Within PBE+D3, a nanosheet of Sn₂S₃Se (Cm, #8) (N = 3 layers) (remark: doubtful) is found to have a VBM depth below vacuum of 6.2 eV. Within LDA, GeSi₂N₄ (010) (P2₁/m, #11) (slab thickness = 7.5 Å) is found to have a VBM depth below vacuum of 6.0 eV. Within r2SCAN, ScInN₂ (110) (P4/mmm, #123) (slab thickness = 6.8 Å) is found to have a VBM depth below vacuum of 3.8 eV. A sheet of WMoSe3Te (Pmn21) (2 layers) was studied in rev-vdW-DF2 (remark: doubtful), where its VBM depth below vacuum equals 5.5 eV. Mg₂ZnO₃ (001) (C2/m, #12) (slab thickness = 17.0 Å) was studied in PBEsol, where its VBM depth below vacuum equals 5.6 eV. Al₂GeSiO₇ (010) (Cm, #8) (slab thickness = 7.8 Å) was studied in WC, where its VBM depth below vacuum equals 7.3 eV. Within LDA, a nanosheet of 2H-molybdenum(IV) telluride (N = 3 layers) is found to have a VBM depth below vacuum of 5.0 eV. When MoTe2 (P63/mmc) is measured, the ionisation energy is 4.9 eV ((0001) face, photoemission). Within PBE, InGaNAs (112̄0) (R3m, #160) (slab thickness = 3.7 Å) is found to have a VBM depth below vacuum of 5.2 eV. Within vdW-DF-cx, a nanosheet of Sn₂AsBr (Pmn2₁, #31) (N = 2 layers) is found to have a VBM depth below vacuum of 5.2 eV. Within PBEsol, 4H-carborundum (101̄0) (H-passivated thin film, t = 10.7 Å) is found to have a VBM depth below vacuum of 5.0 eV. α-quartz beryllium difluoride (0001) (slab thickness = 7.0 Å) was studied in PBE0@PBE, where its VBM depth below vacuum equals 12.0 eV. Within r2SCAN, a nanosheet of Sb₂Te₂S is found to have a VBM depth below vacuum of 4.9 eV. Within r²SCAN+rVV10, AlBN₂ (112̄0) (P3m1, #156) (slab thickness = 7.1 Å) is found to have a VBM depth below vacuum of 5.2 eV. Within PBE, zinc-blende indium mononitride (110) (slab thickness = 5.3 Å) is found to have a VBM depth below vacuum of 5.1 eV. hafnium titanate (100) (P4̄2₁m, #113) (slab thickness = 4.7 Å) was studied in LDA, where its VBM depth below vacuum equals 8.1 eV. CsKF₂ (110) (P4/mmm, #123) (slab thickness = 11.7 Å) was studied in SCAN, where its VBM depth below vacuum equals 5.6 eV.